First-principles data

gas-phase reaction MnH(CO)5 → Mn(CO)5 + H by a collision-limit estimate on CCSD(T)//PBE0-D3(BJ) (remark: not checked against measurements; a large T1 diagnostic) => log10(k∞,max/s⁻¹) at 200 °C -15.5, log10(k∞,max/s⁻¹) at 300 °C -9.9, log10(k∞,max/s⁻¹) at 400 °C -5.9
gas-phase reaction Fe(CO)4(NMe3) → Fe(CO)4 + NMe3 by a collision-limit estimate on r2SCAN-D4//PBE0-D3(BJ) (remark: not checked against measurements; a ground state's spin is unsure) => log10(k∞,max/s⁻¹) at 200 °C 7.2, log10(k∞,max/s⁻¹) at 300 °C 9.5, log10(k∞,max/s⁻¹) at 400 °C 11.2
gas-phase reaction [Mg(NHtBu)2]2 → 2 Mg(NHtBu)2 by a collision-limit estimate on ωB97M(2)//PBE0-D3(BJ) (remark: not checked against measurements) => log10(k∞,max/s⁻¹) at 200 °C -6.7, log10(k∞,max/s⁻¹) at 300 °C -1.8, log10(k∞,max/s⁻¹) at 400 °C 1.6
the gas-phase reaction [Ga(OEt)]2 → 2 Ga(OEt) by a collision-limit estimate on ωB97M-V//PBE0-D3(BJ) (remark: not checked against measurements) => log10(k∞,max/s⁻¹) at 200 °C 5.5, log10(k∞,max/s⁻¹) at 300 °C 7.8, log10(k∞,max/s⁻¹) at 400 °C 9.4
gas-phase reaction HfCp(NEtMe)3 → HfCp(NEtMe)2 + NEtMe by a collision-limit estimate on PBE0-D3(BJ) (remark: not checked against measurements) => log10(k∞,max/s⁻¹) at 200 °C -18.6, log10(k∞,max/s⁻¹) at 300 °C -11.8, log10(k∞,max/s⁻¹) at 400 °C -7.0
the gas-phase reaction VI → V + I by a collision-limit estimate on r2SCAN-D4//PBE0-D3(BJ) (remark: not checked against measurements; a ground state's spin is unsure) => log10(k∞,max/s⁻¹) at 200 °C -23.7, log10(k∞,max/s⁻¹) at 300 °C -17.1, log10(k∞,max/s⁻¹) at 400 °C -12.4
gas-phase reaction TeClI → TeCl + I by a collision-limit estimate on ωB97M(2)//PBE0-D3(BJ) (remark: not checked against measurements; spin-orbit coupling is treated only roughly) => log10(k∞,max/s⁻¹) at 200 °C -2.0, log10(k∞,max/s⁻¹) at 300 °C 1.0, log10(k∞,max/s⁻¹) at 400 °C 3.1
gas-phase reaction SiCl3(OSiH3) → SiCl2(OSiH3) + Cl by a collision-limit estimate on r2SCAN-D4//PBE0-D3(BJ) (remark: not checked against measurements) => log10(k∞,max/s⁻¹) at 200 °C -32.7, log10(k∞,max/s⁻¹) at 300 °C -23.9, log10(k∞,max/s⁻¹) at 400 °C -17.8
the gas-phase reaction AlH(NMe2)2 → AlH(NMe2) + NMe2 by a collision-limit estimate on CCSD(T)//PBE0-D3(BJ) (remark: not checked against measurements) => log10(k∞,max/s⁻¹) at 200 °C -22.8, log10(k∞,max/s⁻¹) at 300 °C -15.3, log10(k∞,max/s⁻¹) at 400 °C -10.1
gas-phase reaction Bi(iPr)Cl2 → BiCl2 + iPr by a collision-limit estimate on PBE0-D3(BJ) (remark: not checked against measurements) => log10(k∞,max/s⁻¹) at 200 °C -0.7, log10(k∞,max/s⁻¹) at 300 °C 2.8, log10(k∞,max/s⁻¹) at 400 °C 5.3
gas-phase reaction TiEt3 → TiEt2 + Et by a collision-limit estimate on ωB97M(2)//PBE0-D3(BJ) (remark: not checked against measurements) => log10(k∞,max/s⁻¹) at 200 °C -8.9, log10(k∞,max/s⁻¹) at 300 °C -4.1, log10(k∞,max/s⁻¹) at 400 °C -0.7
gas-phase reaction LaCl2(NCO) → LaCl2 + NCO by a collision-limit estimate on PBE0-D3(BJ) (remark: not checked against measurements) => log10(k∞,max/s⁻¹) at 200 °C -37.8, log10(k∞,max/s⁻¹) at 300 °C -28.1, log10(k∞,max/s⁻¹) at 400 °C -21.3